[DFT (r2SCAN)] diffusion of the Si self-interstitial along the coincidence interface of C54 TiSi2(001) with Si-terminated 3C-SiC(111), interface built from 3 and 7 surface cells respectively, rotated 10.7° relative to each other, SiC strain components 1.6% and 1%, shortest cell edge a and longest c (remark: this method missed its lab check; an idealized interface; may depend on the cell's width): barrier height for diffusive migration along [110] = 0.95 eV, in-plane hopping barrier perpendicular to [110] = 0.95 eV, lowest activation energy for migration along the boundary minus that in the bulk = 0.89 eV, migration barrier in the easiest direction minus the bulk's, plus the segregation energy = 0.18 eV
[DFT (r2SCAN)] YPt2Si2 (space group P4/nmm, tetragonal), structure optimized with r2SCAN: average Fermi velocity = 6.35 ×10⁵ m/s
[DFT (r2SCAN)] amorphous indium gallium zinc oxide with an atomic ratio of In:Ga:Zn = 1:3:2, Ga atom (bonded to 4 O at 1.82 to 1.88 Å), defect-free, melt-quenched sample 1 (remark: such values missed their lab check; a learned potential made the glass; the sign means little, as η is near 1): ⁷¹Ga quadrupole coupling constant (C_Q) = -14.6 MHz, η_Q = 0.90
[scalar-relativistic ωB97M-V] an isolated pair of neutral Rb and Os atoms, lowest electronic state found, relative to the separate atoms (remark: not checked against measurements; lacks spin-orbit coupling, which matters here): interatomic potential at 1.1 Å = 144.6 eV, interatomic potential at 1.2 Å = 92.25 eV, interatomic potential at 1.3 Å = 59.43 eV, interatomic potential at 1.4 Å = 38.47 eV, interatomic potential at 1.5 Å = 24.66 eV, interatomic potential at 1.6 Å = 15.55 eV
[hybrid DFT (HSE06)] β-Si3N4 (space group P63/m), Ge on Si's site next to a vacancy of N, charge -2, spin 1/2, on the N site with 3 Si at a mean 1.74 Å, about Cs symmetry, nucleus: N with 3 Si at 1.71 to 1.75 Å, 4.63 Å from the atom with the most spin, mean of 2 alike: isotropic hyperfine parameter A_iso of ¹⁴N = 2.24 MHz, ¹⁴N anisotropic hyperfine constant b (A∥ = a + 2b) = 0.18 MHz, e²Qq/h (¹⁴N) = -2.13 MHz, quadrupolar asymmetry parameter η_Q = 0.17, integrated spin magnetization in the atom's Voronoi volume = 0.005 electrons, s contribution to the site's PAW-sphere spin magnetisation = 0.001 electrons
[DFT (r2SCAN)] low-density non-crystalline InGaZnO4 (mass density 5.53 g/cm³), O atom (bonded to 1 Ga and 3 Zn; 3.95 Å from the defect) at an O vacancy (charge 0; the missing O was bonded to 1 In, 1 Ga and 1 Zn; nearest metals Ga at 1.5 Å, Zn at 1.7 Å, In at 2.1 Å, Ga at 2.8 Å and Ga at 3.3 Å) (remark: such values missed their lab check; a learned potential made the glass): ¹⁷O quadrupole coupling C_Q (eQV_zz/h) = -3.97 MHz, η_Q = 0.59
[DFT (r2SCAN)] Cu (copper) (space group Fm-3m, cubic), vacancy-trapped nitrogen, exposed to NH3 and H2 at 1 bar each, equilibrium vacancy population, compound formation suppressed (remark: not checked against measurements): log₁₀ c_eq (dissolved N atoms per host atom, T = 100 °C) = -44.0, log₁₀ c_eq (dissolved N atoms per host atom, T = 400 °C) = -23.4, log₁₀ c_eq (dissolved N atoms per host atom, T = 800 °C) = -13.7
[rev-vdW-DF2 with HSE06 band edges] 3R-moly disulfide (space group R3m, rhombohedral), Ru_i, chemical potentials referenced to the elemental phases (remark: a lower state may be missing; not checked against measurements): formation energy (E_F = E_g/2) = 2.59 eV, most stable charge state with the Fermi level at midgap = 0.00 e
[scalar-relativistic CCSD(T)] isolated neutral Na–Zr atom pair, lowest-energy electronic solution found, head-on encounter, energy as E_CM (remark: not checked against measurements): minimum approach distance at an energy of 10 eV = 1.566 angstrom, minimum approach distance at an energy of 30 eV = 1.277 angstrom, minimum approach distance at an energy of 100 eV = 0.949 angstrom, minimum approach distance at an energy of 300 eV = 0.699 angstrom, minimum approach distance at an energy of 1000 eV = 0.484 angstrom, minimum approach distance at an energy of 3000 eV = 0.3156 angstrom
[rev-vdW-DF2] P_In point defect in suspended monolayer InSe: stable charge state at midgap Fermi level = 0.00 e
[DFT (r2SCAN)] NiSi (nickel monosilicide) (space group Pnma, orthorhombic), migration of the Cl interstitial, in its equilibrium configuration Cl kicks out a host Si atom and occupies its site (remark: not checked against measurements; the small cell strains the interstitial, raising its energy; the small cell strains the saddle, raising its energy; an unconverged hop may be higher; a lower path may have been missed; reaching this path from the most stable site may cost more): E_m in the (001) plane (w/o ZPE) = 1.65 eV, energy barrier to diffusion parallel to the (001) plane including zero-point vibrational energy = 1.67 eV
[r2SCAN + Landauer transport] the fcc Ir(111) / 6.9 F atoms per nm² / fcc Ir(111) junction, listed from the bottom up, close-packed rows parallel, the two leads aligned (remark: this method missed its lab check on sharp joins of pure metals; an idealized interface; a lower structure may exist): area-specific resistance = 0.820 fΩ m², ⟨R⟩, average electron reflection probability = 60.8 %, conductance per area from the Landauer formula = 0.7421 ×10¹⁵ S/m²
[RPBE//rev-vdW-DF2] the reaction Ta((CH3)3CN)(N(CH3)2)(NH2)* → Ta((CH3)3CN)(N(CH3)2)(NH)* + H* on N-terminated ε-TaN(10-11) (remark: this method puts whole depositions too far uphill): ΔE_rxn (species adsorbed separately) = -1.17 eV
[ωB97M-V//ωB97X-D3(BJ)] gaseous Ru(O2CH)3⁺, triplet, cation of: tris(formato)ruthenium: E(singlet) − E(triplet) = 0.18 eV
[r2SCAN-D4//ωB97X-D3(BJ)] process e⁻ + Rh(NH2)3 → Rh(NH2)2 + NH2⁻ (dissociative attachment, gas phase) (remark: not checked against measurements): thermochemical threshold at 0 K = 2.52 eV
[r2SCAN+rVV10] Hf0.5Zr0.5O2 + 6.25 at.% Ce (cation basis), orthorhombic Pbca, antipolar, 0 GPa, Hf15Zr15Ce2O64 quasirandom supercell, single configuration (remark: not checked against measurements): energy referenced to the polar Pca21 structure = -12.6 meV per formula unit
[transition-state theory on r2SCAN+rVV10] a-SiO2 with a surface OH coverage of 4.1 per nm², reaction O-H* + Hf(OtBu)4 → O-Hf(OtBu)3* + tBuOH (Hf(OtBu)4 = tetrakis(tert-butoxo)hafnium) at a full inhibitor layer of butylphosphonic acid (bound by BuPO3H2 + OH* → PC4H10O3* + H2O; 3.4 per nm²), A = 1.45 nm², P = 10 Pa (remark: not checked against measurements; crowded by its periodic images; from a constrained structure, not a true saddle; one patch of a glass that a learned potential made; other bonds change too; the slab has a lower form; with estimated vibrations): log10 A (s⁻¹), reaction from the adsorbed state, 250 °C = 8.7, common logarithm of the forward reaction rate coefficient (per second, from the adsorbed state) at 250 °C = -55.8
[transition-state theory on r2SCAN+rVV10 (no better than guessing on published processes)] bare W(110) versus amorphous Si3N4 with 4.3 NH2 and 4.3 NH per nm², initial uptake of bis(cyclopentadienyl)dimethylhafnium after the inhibitor 3-hexyne (100 Pa; a full layer wherever it stays), precursor at 10 Pa (remark: this method missed its lab check on sticking probabilities; first steps on ideal surfaces, not a film's selectivity; one patch of a glass that a learned potential made; the slab has a lower form; this approach missed its lab check on selectivity; uptake on W(110) may be too low): log10(R_W(110)/R_Si3N4) for uptake at 150 °C = -28.5, log10(R_W(110)/R_Si3N4) for uptake at 250 °C = -23.2, log10(R_W(110)/R_Si3N4) for uptake at 350 °C = -20.0
[DFT (r2SCAN)] wurtzite-type AlN with La substituting 8.33% of the cations in c-axis-oriented columns, Al44La4N48 periodic cell, no epitaxial constraint, relaxed lattice, free of domain walls (remark: not checked against measurements): piezoelectric stress coefficient e33 = 0.99 C/m², piezoelectric stress coefficient e31 = -0.48 C/m², piezoelectric stress coefficient e15 = -0.47 C/m², effective e31 of a clamped film = -0.72 C/m²
[HSE06//r2SCAN+rVV10] (0001) surface of GaN, three quarters of its topmost gallium atoms capped by OH and the remainder by H2O, following adsorption of 7.6 HCl per square nanometer, cell area 1.05 nm² (remark: a rebuilt layer, which a real surface needn't reach; the polar slab has an unscreened field; the starting surface has a lower form): valence band edge of the top half of the slab, referenced to the vacuum level = -8.28 eV, conduction band edge of the slab's upper half on the absolute (vacuum) scale = -4.22 eV
[binary-encounter-Bethe (BEB) theory on Hartree-Fock orbitals with an ωB97M-V threshold] gaseous B(OH2), name: aquaboron (remark: not checked against measurements): total electron-impact ionization cross section Q_ion(8 eV) = 0.435 Å², total electron-impact ionization cross section Q_ion(10 eV) = 0.986 Å², total electron-impact ionization cross section Q_ion(12 eV) = 1.58 Å², total electron-impact ionization cross section Q_ion(15 eV) = 2.35 Å², total electron-impact ionization cross section Q_ion(20 eV) = 3.26 Å², total electron-impact ionization cross section Q_ion(30 eV) = 4.50 Å²
[rev-vdW-DF2//r2SCAN+rVV10] pristine W(110), reaction HfCp2Me2 → Hf(C5H5)2Me* + Me* (HfCp2Me2 = bis(cyclopentadienyl)dimethylhafnium) at a full inhibitor layer of acetylacetone (enol) (bound by Hacac → C5H7O2* + ½ H2; 2.7 per nm²), supercell area of 1.48 nm² (remark: not checked against measurements; a product has no bond to the surface, and might desorb; other bonds change too; the inhibitors move aside, over an unknown barrier): E(adsorbed products) − E(separated reactants) = 0.40 eV
[DFT (LDA)] m-phase HfO2 (P21/c) with a cerium content of 6.25% of all cations, Hf30Ce2O64 SQS supercell, one configuration, matched to the polar phase's (001) plane at 0% biaxial strain, own lowest-energy orientation (remark: not checked against measurements): calculated E_gap (counting any defect levels) = 2.3 eV
[r2SCAN+rVV10] OH-terminated m-ZrO2(-111) (4.5 bridging OH nm⁻²), F atom (bonded to Zr of the surface; accepting an H bond from O) of reacted HF (split into F (on Zr) and H (on O)), areal coverage of 0.75 per square nanometer (remark: other products may be lower): d(F–Zr_surf) = 2.03 angstrom, H···A contact length of the accepted hydrogen bond (D = O) = 1.66 angstrom, height along the surface normal, measured from the adsorbate-free slab's topmost heavy atom = 0.4 angstrom
[r2SCAN+rVV10] AlOF (amorphous), reaction Al* + 3 F* → Al vacancy + AlF3(g) at a top Al atom (originally bonded to 4 F and 2 O), rebuilt surface structure, A_cell = 1.39 nm² (remark: not checked against measurements; one site of one small amorphous model): ΔE_des of the etch product = 5.59 eV
[DD-RSH-CAM] zincblende aluminium antimonide, As_Al: nearest-neighbour distance d_NN of As (neighbour: Sb), charge -2 = 2.68 angstrom, Δr(As) from the lattice site, q = -2 = 1.17 angstrom
[PBE0-D3(BJ)//ωB97X-D3(BJ)] e + C2F5Cl → F + CF3CFCl+ + 2e (dissociative ionization, gas phase), parent molecule: chloropentafluoroethane: thermochemical threshold at 0 K = 13.78 eV
[DFT-PBEsol] p(2×2) buckled-dimer reconstruction of clean Si(100), band of the antisymmetric C-H stretch of CH3 bonded to Si (6 modes per cell) at the reacting site after the step SiMe3(NMe2) → SiMe3* + NMe2*, simulation cell of 1.2 nm² (remark: the product may have lower forms): average bond length for the stretching mode = 1.104 angstrom
[r2SCAN+rVV10] short-circuited Mo(110)/Hf0.5Zr0.5O2(001)/Mo(110) capacitor with a polar Pca2_1 film, 8 cation planes thick, ordered alloy, bcc Mo strained to fit the film, abrupt single-domain model, polarization counted from cubic fluorite, with 1/2 O added for each outermost cation at its top interface, polarized toward the top interface, planes counted from the interface that the polarization points away from (remark: not checked against measurements): Fermi-level density of states of cation layer 7 = 0.0062 per eV per cation, Fermi-level density of states of cation layer 8 = 0.11 per eV per cation
[HSE06-D3(BJ)//r2SCAN+rVV10] AlN(10-10) with every surface Al capped by one NH2 and every surface N by one H, reaction N-AlMe2* + H → N-AlMe(CH2)* + H2 (hydrogen abstraction by a radical; following N-H* + AlMe3 → N-AlMe2* + CH4; the grafted Al is bonded to one N and one NH2 of the surface), simulation cell of area 0.93 nm² (remark: not checked against measurements): overall reaction energy ΔE (isolated reactants → isolated products) = -0.18 eV, pre-desorption reaction energy E_rxn (vs. separated reactants) = -0.23 eV, energy cost of releasing the product molecule from the surface into the gas phase = 0.06 eV
[RPBE-D3//r2SCAN+rVV10] H2O* on rutile TiO2(110) fluorinated with 5.2 on-top and 5.2 bridging F per nm², molecular adsorption, coverage 0.87 nm⁻² (remark: not checked against measurements; depends on the slab's thickness; the surface is metastable, as it has a lower form): E_ads (negative for stable adsorption) = -0.23 eV
[hybrid DFT (HSE06)] alpha-aluminum(III) oxide, C_i, total magnetic moment 1 μB for q = +1 and 0 μB for q = 0, metastable configuration at q = +1 (remark: one charge is never the lowest (negative U); such energies were too low in their lab check): vertical optical emission energy, conduction band to defect, charge +1 before capture = 2.92 eV, vertical photoionization energy for electron emission from charge state 0 = 5.86 eV, vertical luminescence energy for valence-band hole capture, initial defect charge 0 = 2.26 eV, E_abs for hole photoemission to the valence band from q = +1 (vertical) = 5.19 eV